| Formula | Symmetry | Theory | Result |
|---|---|---|---|
| BaRhAgSn2 | I-4m2 | r²SCAN | imaginary part of the interband dielectric function at 0.5 eV 34; imaginary part of the interband dielectric function at 0.75 eV 19; imaginary part of the interband dielectric function at 1 eV 16; imaginary part of the interband dielectric function at 1.25 eV 14; imaginary part of the interband dielectric function at 1.5 eV 9.2; imaginary part of the interband dielectric function at 2 eV 8.4 |
| CaRh3SnGe | P-6m2 | r²SCAN | imaginary part of the interband dielectric function at 3 eV 7.8; imaginary part of the interband dielectric function at 5 eV 7.0 |
| SrMg2Pd3 | P6/mmm | r²SCAN | imaginary part of the interband dielectric function at 0.5 eV 21; imaginary part of the interband dielectric function at 0.75 eV 13; imaginary part of the interband dielectric function at 1 eV 19; imaginary part of the interband dielectric function at 1.25 eV 36; imaginary part of the interband dielectric function at 1.5 eV 25; imaginary part of the interband dielectric function at 2 eV 9.4 |
| La2RhAgGa | P2_1/m | r²SCAN | imaginary part of the interband dielectric function at 0.5 eV 75; imaginary part of the interband dielectric function at 0.75 eV 55; imaginary part of the interband dielectric function at 1 eV 39; imaginary part of the interband dielectric function at 1.25 eV 29; imaginary part of the interband dielectric function at 1.5 eV 21; imaginary part of the interband dielectric function at 2 eV 17 |
| BaInSn6 | Amm2 | r²SCAN | imaginary part of the interband dielectric function at 3 eV 11; imaginary part of the interband dielectric function at 5 eV 4.1 |
| HfTi2V | P4/mmm | r²SCAN | imaginary part of the interband dielectric function at 3 eV 18; imaginary part of the interband dielectric function at 5 eV 7.6 |
| Mg2InN | P6_3/mmc | r²SCAN | imaginary part of the interband dielectric function at 3 eV 10; imaginary part of the interband dielectric function at 5 eV 4.3 |
| TaRh3Zn2 | P4/mmm | r²SCAN | imaginary part of the interband dielectric function at 3 eV 16; imaginary part of the interband dielectric function at 5 eV 12 |
| Ca2RhZn3Ge4 | P-4m2 | r²SCAN | imaginary part of the interband dielectric function at 0.5 eV 73; imaginary part of the interband dielectric function at 0.75 eV 35; imaginary part of the interband dielectric function at 1 eV 35; imaginary part of the interband dielectric function at 1.25 eV 25; imaginary part of the interband dielectric function at 1.5 eV 16; imaginary part of the interband dielectric function at 2 eV 12 |
| MnPdPt2 | P4/mmm | r²SCAN | imaginary part of the interband dielectric function at 3 eV 16; imaginary part of the interband dielectric function at 5 eV 5.0 |
| CeRhSb | Pnma | r²SCAN | imaginary part of the interband dielectric function at 0.5 eV 34; imaginary part of the interband dielectric function at 0.75 eV 15; imaginary part of the interband dielectric function at 1 eV 21; imaginary part of the interband dielectric function at 1.25 eV 20; imaginary part of the interband dielectric function at 1.5 eV 17; imaginary part of the interband dielectric function at 2 eV 17 |
| Fe2CuAl | F-43m | r²SCAN | imaginary part of the interband dielectric function at 3 eV 11; imaginary part of the interband dielectric function at 5 eV 6.6 |
| Ni3Zn | I4/mmm | r²SCAN | imaginary part of the interband dielectric function at 0.5 eV 48; imaginary part of the interband dielectric function at 0.75 eV 49; imaginary part of the interband dielectric function at 1 eV 44; imaginary part of the interband dielectric function at 1.25 eV 45; imaginary part of the interband dielectric function at 1.5 eV 34; imaginary part of the interband dielectric function at 2 eV 20 |
| Mg2GaAl3 | R-3m | r²SCAN | imaginary part of the interband dielectric function at 3 eV 8.9; imaginary part of the interband dielectric function at 5 eV 1.9 |
| Ba2MgAu3Bi4 | P-4m2 | r2SCAN+rVV10 | imaginary part of the interband dielectric function at 0.5 eV 21; imaginary part of the interband dielectric function at 0.75 eV 20; imaginary part of the interband dielectric function at 1 eV 10; imaginary part of the interband dielectric function at 1.25 eV 13; imaginary part of the interband dielectric function at 1.5 eV 19; imaginary part of the interband dielectric function at 2 eV 18 |
| Zr2Co3Ge | R-3m | r²SCAN | imaginary part of the interband dielectric function at 0.5 eV 70; imaginary part of the interband dielectric function at 0.75 eV 46; imaginary part of the interband dielectric function at 1 eV 39; imaginary part of the interband dielectric function at 1.25 eV 39; imaginary part of the interband dielectric function at 1.5 eV 35; imaginary part of the interband dielectric function at 2 eV 22 |
| ZrTi2In4 | I4/mmm | r²SCAN | imaginary part of the interband dielectric function at 3 eV 12; imaginary part of the interband dielectric function at 5 eV 16 |
| Zr4SiTe5 | C2/m | r2SCAN+rVV10 | imaginary part of the interband dielectric function at 3 eV 8.5; imaginary part of the interband dielectric function at 5 eV 9.6 |
| CaMgPt2 | Pmmm | r²SCAN | imaginary part of the interband dielectric function at 3 eV 6.7; imaginary part of the interband dielectric function at 5 eV 5.3 |
| ZrTaAl2 | Pnma | r²SCAN | imaginary part of the interband dielectric function at 0.5 eV 57; imaginary part of the interband dielectric function at 0.75 eV 41; imaginary part of the interband dielectric function at 1 eV 31; imaginary part of the interband dielectric function at 1.25 eV 30; imaginary part of the interband dielectric function at 1.5 eV 25; imaginary part of the interband dielectric function at 2 eV 19 |
| Sc6Ni2Si | Immm | r²SCAN | imaginary part of the interband dielectric function at 3 eV 12; imaginary part of the interband dielectric function at 5 eV 7.5 |
| Ti4N3 | Cmmm | r²SCAN | imaginary part of the interband dielectric function at 0.5 eV 45; imaginary part of the interband dielectric function at 0.75 eV 35; imaginary part of the interband dielectric function at 1 eV 31; imaginary part of the interband dielectric function at 1.25 eV 27; imaginary part of the interband dielectric function at 1.5 eV 28; imaginary part of the interband dielectric function at 2 eV 23 |
| Zr5Sb3S | P6_3/mcm | r²SCAN | imaginary part of the interband dielectric function at 3 eV 12; imaginary part of the interband dielectric function at 5 eV 12 |
| Rh4Pt3Sn | C2/m | r²SCAN | imaginary part of the interband dielectric function at 0.5 eV 199; imaginary part of the interband dielectric function at 0.75 eV 111; imaginary part of the interband dielectric function at 1 eV 74; imaginary part of the interband dielectric function at 1.25 eV 52; imaginary part of the interband dielectric function at 1.5 eV 38; imaginary part of the interband dielectric function at 2 eV 23 |
| Mo3Al2C | P4_132 | r²SCAN | imaginary part of the interband dielectric function at 0.5 eV 110; imaginary part of the interband dielectric function at 0.75 eV 72; imaginary part of the interband dielectric function at 1 eV 47; imaginary part of the interband dielectric function at 1.25 eV 41; imaginary part of the interband dielectric function at 1.5 eV 28; imaginary part of the interband dielectric function at 2 eV 20 |
| ZrTi6Mo2 | P-3m1 | r²SCAN | imaginary part of the interband dielectric function at 0.5 eV 107; imaginary part of the interband dielectric function at 0.75 eV 80; imaginary part of the interband dielectric function at 1 eV 58; imaginary part of the interband dielectric function at 1.25 eV 46; imaginary part of the interband dielectric function at 1.5 eV 31; imaginary part of the interband dielectric function at 2 eV 18 |
| LaMg11 | I41/amd | r²SCAN | imaginary part of the interband dielectric function at 3 eV 7.0; imaginary part of the interband dielectric function at 5 eV 1.1 |
| Pd2Cu2Au5 | P-1 | r²SCAN | imaginary part of the interband dielectric function at 0.5 eV 59; imaginary part of the interband dielectric function at 0.75 eV 26; imaginary part of the interband dielectric function at 1 eV 13; imaginary part of the interband dielectric function at 1.25 eV 15; imaginary part of the interband dielectric function at 1.5 eV 15; imaginary part of the interband dielectric function at 2 eV 13 |
| Ti2WAl | Fm-3m | r²SCAN | imaginary part of the interband dielectric function at 0.5 eV 12; imaginary part of the interband dielectric function at 0.75 eV 20; imaginary part of the interband dielectric function at 1 eV 56; imaginary part of the interband dielectric function at 1.25 eV 46; imaginary part of the interband dielectric function at 1.5 eV 39; imaginary part of the interband dielectric function at 2 eV 26 |
| Au7GaBi2 | P-4m2 | r²SCAN | imaginary part of the interband dielectric function at 3 eV 12; imaginary part of the interband dielectric function at 5 eV 5.3 |
| Ni8Au | I4/mmm | r²SCAN | imaginary part of the interband dielectric function at 3 eV 9.6; imaginary part of the interband dielectric function at 5 eV 5.4 |
| Y3PtTe | P2_1/m | r2SCAN+rVV10 | imaginary part of the interband dielectric function at 3 eV 6.3; imaginary part of the interband dielectric function at 5 eV 8.8 |